DFT results

formula & symmetry & system & functional & remark & result \\
\hline
(0001) Co$_2$Mn surface & P-3m1 & 5.9 Å film & WC & doubtful & work function Φ 4.66 eV \\
(110) NaCl-type NaH surface & - & 5.1 Å film & revPBE+D3 & doubtful: it includes the strain energy of another functional's geometry & surface energy 0.77 J m⁻² \\